TiMoAlC (space group P6_3mc) / GGA-PBEsol / bulk modulus 177 GPa
CsPbTlBr6 (space group P312) / r²SCAN / electron effective mass 1.43 m_0
HfNb2VC4(100) (space group I4/mmm), 4.4 Å film / optPBE-vdW / DOS within ~0.2 eV of EF 0.480 states/eV per atom
NbV4Pt5 (space group P4/mmm) / HISS / DOS within ~0.2 eV of EF 0.429 states/eV per atom
filled β-Mn-type Mo3Ni2N, neutral Mo-site vacancy, 24-atom cell / r²SCAN / avg. 1NN radial relaxation around the defect (+ outward, − inward) -0.057 Å / largest host-atom relaxation distance 0.093 Å
PbMn2Br6 (space group C2/m), two-dimensional structure, 1 layer / rVV10 / cleavage energy Ecl 0.24 J m-2
Ni3Zn2B (space group C2/m) / r2SCAN+SOC / DOS within ~0.4 eV of EF 0.394 states/eV per atom
ScAl5N6 (space group P3m1), neutral N-site vacancy (site 2 of 6), 48-atom cell / r2SCAN+rVV10 / total spin magnetic moment of the cell 1 Bohr magnetons / maximum atom-resolved spin moment 0.095 Bohr magnetons
LaB8 (space group P6/mmm) / HSE06 / cell volume per atom 15.4 Å³ per atom
Sn2AgAu3In2Bi2 (space group P3m1) / GGA-PBEsol / DOS within ~0.4 eV of EF 0.420 states/eV per atom
MnNi2Ga3(110) (space group P4/mmm), 5.8 Å film / GGA-PBEsol / DOS within ~0.2 eV of EF 0.594 states/eV per atom / maximum atom-resolved spin moment 3.388 Bohr magnetons
Pd2Te3(11-20) (space group R-3m), 4.0 Å film / r²SCAN / γ_surf 0.38 J m-2
Ta2Al (space group I4_1/amd) / HSEsol (remark: doubtful: the average over energy may be far from the value at the Fermi level itself, and can even change the other way) / DOS within ~0.4 eV of EF 0.361 states/eV per atom
ZrTaC2(100) (space group P4/nmm), 6.4 Å film / GGA-PBEsol / work function Φ 3.76 eV
PtNi4CuAl6 (space group P4mm), neutral Ni-site vacancy (site 3 of 4), 24-atom cell, from the pure elements / AM05 (remark: doubtful: it includes the strain energy of another functional's geometry) / formation enthalpy 1.28 eV
SrCa2Zn3(110) (space group P4/mmm), 7.8 Å film / MACE-MPA-0 (machine-learned potential) / γ_surf 0.53 J m-2
Ag3Cu2(11-20) (space group R-3m), 11.1 Å film / GGA-PBEsol / DOS within ~0.2 eV of EF 0.352 states/eV per atom
MgRh6Si4 (space group P-6m2), Ge on the Si site (9-fold site), 1 in 12 / PET-OMAD-S (machine-learned potential) / ΔE_sub 0.96 eV
Mn2AlSi(100) (space group I4/mmm), 5.6 Å film / AM05 / net spin moment 1.41 Bohr magnetons per atom
ZnGeO3 (space group Pnma) / N12-SX / calculated largest spacing between adjacent energy levels near the Fermi level 4.224 eV / calculated energy gap between occupied and unoccupied states 4.224 eV
Cs2NaLiSe2 (space group P-4m2) / GGA-PBEsol / calculated energy gap 2.30 eV
HfSnS2Se2 (space group C2), neutral S antisite on the Sn site, 24-atom cell / HSE06 / calculated largest spacing between adjacent energy levels near the Fermi level 0.613 eV / calculated energy gap between occupied and unoccupied states 0.613 eV
HfNbCoSi2 (space group C2/m), Zn on the Si site (next to 3 Co, 4 Hf, 1 Nb and 1 Si), 1 in 12 / PET-MAD-S 1.6 (machine-learned potential) / ΔE_sub 1.71 eV
NbPtSi2 (space group P4/nmm) / r²SCAN / unit cell dimension a 3.706 Å / lattice parameter c 8.903 Å / density 9.345 g cm⁻³ / mean nearest-neighbor separation 2.578 Å / mean bond length at the Pt site for 8-fold coordination 2.562 Å
InSb (space group P3m1), Er substituting for In, 1 in 18 / GGA-PBEsol (remark: doubtful) / total spin magnetic moment of the cell 2.566 Bohr magnetons / maximum atom-resolved spin moment 2.556 Bohr magnetons
TiTa3V8 (space group P3m1), neutral vanadium-site vacancy (site 2 of 4), 36-atom cell, from the pure elements / HSE06 (remark: doubtful: it includes the strain energy of another functional's geometry) / formation enthalpy 2.39 eV
Ba2HgO2Br2 (space group C2/m) / GGA-PBEsol / bulk modulus 38 GPa
Ru4CoAu4 (space group I4/mmm) / HSE06 (remark: doubtful) / cell volume per atom 15.5 Å³ per atom
Mo2SSeTe2 (space group P1), P on the Se site, 1 in 6 / r2SCANh / calculated largest spacing between adjacent energy levels near the Fermi level 0.796 eV / calculated energy gap between occupied and unoccupied states 0.000 eV
Y4RuIr2(10-11) (space group R-3m), 8.1 Å film / HSEsol / calculated energy gap 0.00 eV
MgIr2Zn6(11-20) (space group R-3m), 3.6 Å film / HSE06 (remark: doubtful) / DOS within ~0.2 eV of EF 0.319 states/eV per atom
BaSrZnAl (space group R3m), La substituting for Sr, 1 in 7 / HSE06 / ΔE_sub -0.03 eV